Calculated properties

ordered K0.5Rb0.5AgO2 [Amm2, No. 38]
functional: LDA
remark: doubtful: it includes the strain energy of another functional's geometry
energy relative to the composition-weighted average of RbAgO2 and KAgO2 in their Cmcm forms: 5.765 meV/atom